Within r2SCAN meta-GGA, monoclinic AlIrLa$_2$O$_6$ [P2$_1$/c, no. 14] is found to have an E$_{form}$ of -2.9 eV/atom.